Computed values

Within DFT-PBE, Na2CoSiO4 (space group C2/m, No. 12) is found to have a mean Si-site bond distance (CN = 6) of 1.856 Å.

AgI (space group F-43m) was studied in DFT-HSE06, where its calculated electronic band gap equals 2.05 eV. In the lab, it shows a band gap of 2.8 eV (zincblende).

MnCo3PbSi3 (manganese cobalt lead silicide) (space group R3, No. 146) was studied in MACE-MPA-0 (machine-learned potential), where its heat of formation equals -0.11 eV/atom.

Within DFT-r2SCAN, MgCdZnO3 (space group P3m1) (-2% biaxial strain in the (11-20) plane) is found to have an elastic strain energy of 8.441 meV per atom and an average in-plane stress (tensile positive) of -6.237 GPa.